Crystal & Case & Functional & Rise of the AlF (at 6.67 fs) [Å] & Rise of the AlF (at 13.58 fs) [Å] & Rise of the AlF (at 21.04 fs) [Å] & Rise of the AlF (at 28.03 fs) [Å] & Rise of the AlF (at 37.32 fs) [Å] & Rise of the AlF (at 47.78 fs) [Å] \\
\hline
fluorinated α-Al$_{2}$O$_{3}$(1$\bar{1}$02) (8.2 terminal + 8.2 bridging F nm⁻²) & recoil ejection of AlF from the surface, 15.79 eV recoil of AlF as a whole along the outward surface normal, with 3 Al-O and 2 Al-F bonds to the surface and Al 1.57 Å below the highest atom, 1.22 nm² cell, 0 K, single trajectory & r2SCAN molecular dynamics & 0.54 & 1.06 & 1.58 & 2.01 & 2.54 & 3.06 \\